Simulation summary

Si(110) with a single fluorine atom chemisorbed on each first-layer silicon atom, etch step (*Si)(*SiF)SiF2 + H(g) → (*Si)SiHF2 + *SiF• (H• breaking the Si-Si chain bond; once the site has reacted with 1 F2), A_cell = 1.25 nm² by r2SCAN+rVV10 => Si–H distance of the newly created bond at the product geometry 1.47 angstrom